Computed values

NbCo [P63/mmc], neutral Nb vacancy (16-fold site), 36-atom cell by hybrid DFT (HSE06) => density of states within about 0.4 eV of the Fermi level 0.755 states/eV per atom
indium(II) telluride [Fm3̄m], Ge_In center, 1 in 16 by r2SCAN+SOC => density of states within about 0.4 eV of the Fermi level 0.416 states/eV per atom
MnTiSc₂Si₂ [P4̄m2], Hᵢ⁰ center, 24-atom cell by DFT (PBEsol) => density of states within about 0.4 eV of the Fermi level 0.764 states/eV per atom, spin polarisation near the Fermi level -1.97 %, net spin moment of the cell 2.026 μB, largest spin moment on one atom 1.399 μB
scandium sesquitelluride (001) surface [Fddd], 18.2 Å film by hybrid DFT (HSE06) => electron affinity 4.27 eV
AgPdPtB (112̄0) surface [R3m], 4.6 Å film by hybrid DFT (HSE06) => calculated band gap 0.00 eV
Al₄NiCo₂Rh [R3̄m] by PBEsol+DMFT => largest lasting moment of a d shell in the paramagnet 0.335 μB, largest instantaneous moment of a d shell 1.351 μB, mass enhancement of the quasiparticles 1.505
Ga₅Ni₄Ru [P4/mmm] by DFT (r2SCAN) => density of states within about 0.2 eV of the Fermi level 0.463 states/eV per atom
Ga₂Ge₂O₇ [C2/m] by SevenNet-0 (machine-learned potential) => formation energy -1.72 eV per atom